Simulation summary

r2SCAN run on ilmenite-type CuVO3 (space group R-3), (20-25) surface, ending in 2 O over Cu finished: half the trace of the surface stress tensor (tensile positive) = 0.5 N/m
r²SCAN+rVV10 run on AgMnP2Se6 (space group C2, #5) finished: out-of-plane distance between a layer's outermost nuclei = 3.51 angstrom, basal spacing of the crystal = 6.73 angstrom, shortest interlayer contact = 3.84 angstrom
r2SCAN run on ScCrPd6 (space group P4/mmm), (112) surface, ending in ScCrPd6 over ScCrPd6 finished: half the trace of the surface stress tensor (tensile positive) = 1.6 N/m
r2SCAN run on α-monocalcium silicate (space group C2/c, #15), (112) surface, outermost layer O (out of SiO4), subsurface Ca (out of CaSi), O, half a plane of Ca2Si2O4, O, O, Si (out of CaSi), CaO2, SiO3 (out of SiO4) and Ca2SiO2, from the bulk band edges finished: electron affinity = 2.03 eV